DFT results

We ran DLPNO-CCSD(T)/CBS//B3LYP-D4 plus ωB97M-V/SMD solvation with no outer waters and a literature proton hydration energy on [SnCl2(OH)4]²⁻ + H⁺ + Cl⁻ ⇌ [SnCl3(OH)3]²⁻ + H2O in water (remark: not checked against measurements, and ωB97M-V/SMD's mean absolute error on binding constants is 8.1 log units) and found that its base-10 logarithm of the equilibrium constant at 25 °C is 12.9. When the equilibrium in water between reactants [VO2(H2O)4]⁺ + HF and products [VOF(OH)(H2O)3]⁺ + H2O is calculated with r2SCAN-D4/SMD//B3LYP-D4 with no outer waters (remark: not checked against measurements, and ωB97M-V/SMD's mean absolute error on binding constants is 8.1 log units), the base-10 logarithm of the equilibrium constant at 25 °C is 6.7. We ran PBE0-D3(BJ)/SMD//B3LYP-D4 with no outer waters on the aqueous equilibrium [TaO(OH)3(H2O)2] + H4SiO4 ⇌ [Ta(H3SiO4)(OH)4(H2O)] + H2O (ligand, in any protonation state: silicate) (remark: not checked against measurements, and ωB97M-V/SMD's mean absolute error on binding constants is 8.1 log units) and found that its base-10 logarithm of the equilibrium constant at 25 °C is 5.0. We ran ωB97M-V/SMD//B3LYP-D4 with 12 explicit outer waters on the aqueous equilibrium [SnF4(OH)2]²⁻ + HF ⇌ [SnF5(OH)]²⁻ + H2O (remark: not checked against measurements, and ωB97M-V/SMD's mean absolute error on binding constants is 1.8 log units) and found that its base-10 logarithm of the equilibrium constant at 25 °C is 5.4 and its standard Gibbs free energy of reaction at 25 °C is -30.6 kJ/mol. We ran ωB97M-V/SMD//B3LYP-D4 with 12 explicit outer waters on the reaction of [MoOF(OH)3]⁻ with HF in water to give [MoOF2(OH)2]⁻ and H2O (remark: not checked against measurements, and ωB97M-V/SMD's mean absolute error on binding constants is 1.8 log units) and found that its base-10 logarithm of the equilibrium constant at 25 °C is 4.8 and its standard Gibbs free energy of reaction at 25 °C is -27.5 kJ/mol. We ran ωB97M-V/C-PCM//B3LYP-D4 with no outer waters on the aqueous equilibrium [CrO2(OH)2] + HF ⇌ [CrO2F(OH)] + H2O (remark: not checked against measurements, and ωB97M-V/SMD's mean absolute error on binding constants is 8.1 log units) and found that its base-10 logarithm of the equilibrium constant at 25 °C is 0.8. When the aqueous equilibrium [ReO3(OH)(H2O)] + Cl⁻ + H⁺ ⇌ [ReO3Cl(H2O)2] is calculated with ωB97M-V/SMD//B3LYP-D4 with no outer waters and a literature proton hydration energy (remark: not checked against measurements, and ωB97M-V/SMD's mean absolute error on binding constants is 8.1 log units), the base-10 logarithm of the equilibrium constant at 25 °C is -1.0 and the standard Gibbs free energy of reaction at 25 °C is 5.5 kJ/mol. When the substitution step from [Ge(OH)4] + C2H4O3 to [Ge(C2H2O3)(OH)2(H2O)] + H2O in water (ligand, in any protonation state: glycolate) is calculated with r2SCAN-D4/SMD//B3LYP-D4 with 12 explicit outer waters (remark: not checked against measurements, and ωB97M-V/SMD's mean absolute error on binding constants is 1.8 log units), the base-10 logarithm of the equilibrium constant at 25 °C is 4.1. We ran PBE0-D3(BJ)/SMD//B3LYP-D4 with no outer waters on the substitution step from [Ti(OH)4(H2O)2] + CH2O2 to [TiO(CHO2)(OH)(H2O)3] + H2O in water (ligand, in any protonation state: formate) (remark: not checked against measurements, and ωB97M-V/SMD's mean absolute error on binding constants is 8.1 log units) and found that its base-10 logarithm of the equilibrium constant at 25 °C is 3.3. We ran ωB97M-V/C-PCM//B3LYP-D4 with no outer waters on the reaction of [SbF(OH)3]⁻ with HF in water to give [SbF2(OH)2]⁻ and H2O (remark: not checked against measurements, and ωB97M-V/SMD's mean absolute error on binding constants is 8.1 log units) and found that its base-10 logarithm of the equilibrium constant at 25 °C is 10.0. When the reaction of [NbOF(OH)3(H2O)]⁻ with HF in water to give [NbOF2(OH)2(H2O)]⁻ and H2O is calculated with ωB97M-V/SMD//B3LYP-D4 with 12 explicit outer waters plus a DLPNO-CCSD(T) correction found without them (remark: not checked against measurements, and ωB97M-V/SMD's mean absolute error on binding constants is 1.8 log units), the base-10 logarithm of the equilibrium constant at 25 °C is 7.8. When the aqueous equilibrium [MoOF2(OH)2]⁻ + HF ⇌ [MoOF3(OH)(H2O)]⁻ is calculated with r2SCAN-D4/SMD//B3LYP-D4 with no outer waters (remark: not checked against measurements, and ωB97M-V/SMD's mean absolute error on binding constants is 8.1 log units), the base-10 logarithm of the equilibrium constant at 25 °C is 6.3. When the aqueous equilibrium [WO3(OH)]⁻ + C6H8O7 ⇌ [WO2(C6H6O7)(OH)]⁻ + H2O (ligand, in any protonation state: citrate) is calculated with PBE0-D3(BJ)/SMD//B3LYP-D4 with no outer waters (remark: not checked against measurements, and ωB97M-V/SMD's mean absolute error on binding constants is 8.1 log units), the base-10 logarithm of the equilibrium constant at 25 °C is 7.9. When the aqueous equilibrium [MoO3(OH)]⁻ + C6H6O2 ⇌ [MoO2(C6H4O2)(OH)(H2O)]⁻ (ligand, in any protonation state: catecholate) is calculated with DLPNO-CCSD(T)/CBS//B3LYP-D4 plus ωB97M-V/SMD solvation with no outer waters (remark: not checked against measurements, and ωB97M-V/SMD's mean absolute error on binding constants is 8.1 log units), the base-10 logarithm of the equilibrium constant at 25 °C is 0.3. When the substitution step from [Sb(OH)3] + C2H8O7P2 to [Sb(C2H6O7P2)(OH)(H2O)] + H2O in water (ligand, in any protonation state: 1-hydroxyethane-1,1-diphosphonate) is calculated with ωB97M-V/C-PCM//B3LYP-D4 with no outer waters (remark: not checked against measurements, and ωB97M-V/SMD's mean absolute error on binding constants is 8.1 log units), the base-10 logarithm of the equilibrium constant at 25 °C is 5.9. We ran ωB97M-V/SMD//B3LYP-D4 with 12 explicit outer waters plus a DLPNO-CCSD(T) correction found without them on the formation of [HfF2(OH)4]²⁻ from [HfF(OH)5]²⁻ and HF in aqueous solution with release of H2O (remark: not checked against measurements, and ωB97M-V/SMD's mean absolute error on binding constants is 1.8 log units) and found that its base-10 logarithm of the equilibrium constant at 25 °C is 7.6. We ran r2SCAN-D4/SMD//B3LYP-D4 with no outer waters on the reaction of [SbF(OH)5]⁻ with HF in water to give [SbF2(OH)4]⁻ and H2O (remark: not checked against measurements, and ωB97M-V/SMD's mean absolute error on binding constants is 8.1 log units) and found that its base-10 logarithm of the equilibrium constant at 25 °C is 8.1. We ran PBE0-D3(BJ)/SMD//B3LYP-D4 with no outer waters on the aqueous equilibrium [WO2F4]²⁻ + HF ⇌ [WOF5(OH)]²⁻ (remark: not checked against measurements, and ωB97M-V/SMD's mean absolute error on binding constants is 8.1 log units) and found that its base-10 logarithm of the equilibrium constant at 25 °C is -7.6. When the substitution step from [WF4(OH)(H2O)] + HF to [WF5(H2O)] + H2O in water is calculated with ωB97M-V/C-PCM//B3LYP-D4 with no outer waters (remark: not checked against measurements, and ωB97M-V/SMD's mean absolute error on binding constants is 8.1 log units), the base-10 logarithm of the equilibrium constant at 25 °C is 0.9. We ran ωB97M-V/C-PCM//B3LYP-D4 with no outer waters on the substitution step from [HfF2(OH)2(H2O)2] + HF to [HfF3(OH)(H2O)2] + H2O in water (remark: not checked against measurements, and ωB97M-V/SMD's mean absolute error on binding constants is 8.1 log units) and found that its base-10 logarithm of the equilibrium constant at 25 °C is 9.5. When the substitution step from [NbO(OH)3(H2O)2] + NH3 to [NbO(NH3)(OH)3(H2O)] + H2O in water is calculated with r2SCAN-D4/SMD//B3LYP-D4 with no outer waters (remark: not checked against measurements, and ωB97M-V/SMD's mean absolute error on binding constants is 8.1 log units), the base-10 logarithm of the equilibrium constant at 25 °C is 3.1. When [MoO2(OH)2(H2O)](aq) + H4SiO4 ⇌ [MoO2(H3SiO4)(OH)(H2O)2](aq) (ligand, in any protonation state: silicate) is calculated with DLPNO-CCSD(T)/CBS//B3LYP-D4 plus ωB97M-V/SMD solvation with no outer waters (remark: not checked against measurements, and ωB97M-V/SMD's mean absolute error on binding constants is 8.1 log units), the base-10 logarithm of the equilibrium constant at 25 °C is 0.5. When the binding of neutral C5H8O2 to [Zr(OH)4(H2O)2] in water yielding [Zr(C5H7O2)(OH)3(H2O)] and 2 H2O (ligand, in any protonation state: acetylacetonate) is calculated with PBE0-D3(BJ)/SMD//B3LYP-D4 with 12 explicit outer waters (remark: not checked against measurements, and ωB97M-V/SMD's mean absolute error on binding constants is 1.8 log units), the base-10 logarithm of the equilibrium constant at 25 °C is 9.2. When the aqueous equilibrium [MoO2(OH)2(H2O)] + C6H6O2 ⇌ [MoO2(C6H5O2)(OH)(H2O)] + H2O (ligand, in any protonation state: catecholate) is calculated with LC-ωPBE-D3(BJ)/SMD//B3LYP-D4 with no outer waters (remark: not checked against measurements, and ωB97M-V/SMD's mean absolute error on binding constants is 8.1 log units), the base-10 logarithm of the equilibrium constant at 25 °C is 0.8. We ran r2SCAN-D4/SMD//B3LYP-D4 with no outer waters and a literature proton hydration energy on [Pt(OH)4(H2O)2](aq) + H⁺(aq) + Cl⁻(aq) = [PtCl(OH)3(H2O)2](aq) + H2O (remark: not checked against measurements, and ωB97M-V/SMD's mean absolute error on binding constants is 8.1 log units) and found that its base-10 logarithm of the equilibrium constant at 25 °C is 14.9. We ran ωB97M-V/SMD//B3LYP-D4 with 12 explicit outer waters on the formation of [MoO3(O2)]²⁻ from [MoO4]²⁻ and H2O2 in aqueous solution with release of H2O (ligand, in any protonation state: peroxide) (remark: not checked against measurements, and ωB97M-V/SMD's mean absolute error on binding constants is 1.8 log units) and found that its base-10 logarithm of the equilibrium constant at 25 °C is 0.2 and its standard Gibbs free energy of reaction at 25 °C is -1.2 kJ/mol. We ran LC-ωPBE-D3(BJ)/SMD//B3LYP-D4 with no outer waters on the binding of neutral C4H7NO4 to [TaO(OH)3(H2O)2] in water yielding [Ta(C4H5NO4)(OH)3] and 3 H2O (ligand, in any protonation state: L-aspartate) (remark: not checked against measurements, and ωB97M-V/SMD's mean absolute error on binding constants is 8.1 log units) and found that its base-10 logarithm of the equilibrium constant at 25 °C is 11.5. When the substitution step from [TaO(OH)3(H2O)2] + C2H4O2 to [Ta(C2H3O2)(OH)4(H2O)] + H2O in water (ligand, in any protonation state: acetate) is calculated with LC-ωPBE-D3(BJ)/SMD//B3LYP-D4 with no outer waters (remark: not checked against measurements, and ωB97M-V/SMD's mean absolute error on binding constants is 8.1 log units), the base-10 logarithm of the equilibrium constant at 25 °C is 5.2. When the aqueous equilibrium [SnF3(OH)(H2O)2] + HF ⇌ [SnF4(H2O)2] + H2O is calculated with ωB97M-V/C-PCM//B3LYP-D4 with no outer waters (remark: not checked against measurements, and ωB97M-V/SMD's mean absolute error on binding constants is 8.1 log units), the base-10 logarithm of the equilibrium constant at 25 °C is 5.2. When the aqueous equilibrium [CrO2(O2)(OH)]⁻ + H2O2 ⇌ [CrO(O2)2(OH)]⁻ + H2O (ligand, in any protonation state: peroxide) is calculated with ωB97M-V/SMD//B3LYP-D4 with 12 explicit outer waters plus a DLPNO-CCSD(T) correction found without them (remark: not checked against measurements, and ωB97M-V/SMD's mean absolute error on binding constants is 1.8 log units; a large T1 diagnostic), the base-10 logarithm of the equilibrium constant at 25 °C is 5.9. We ran PBE0-D3(BJ)/SMD//B3LYP-D4 with 12 explicit outer waters on the aqueous equilibrium [AsO2(OH)2]⁻ + H4SiO4 ⇌ [AsO2(H3SiO4)(OH)]⁻ + H2O (ligand, in any protonation state: silicate) (remark: not checked against measurements, and ωB97M-V/SMD's mean absolute error on binding constants is 1.8 log units) and found that its base-10 logarithm of the equilibrium constant at 25 °C is -1.9. When the aqueous equilibrium [MoO3(C2H4NO2)(H2O)]⁻ + C2H5NO2 ⇌ [MoO3(C2H4NO2)(C2H5NO2)]⁻ + H2O (ligand, in any protonation state: glycinate) is calculated with ωB97M-V/C-PCM//B3LYP-D4 with no outer waters (remark: not checked against measurements, and ωB97M-V/SMD's mean absolute error on binding constants is 8.1 log units), the base-10 logarithm of the equilibrium constant at 25 °C is 3.4.